Calculations on SrUO4 (R-3m) (ion: O, by: vacancy) with the learned potential PET-OMat (on structures that it relaxed and DFT didn't) yield a migration barrier for O by vacancies, by a learned potential of 0.06 eV.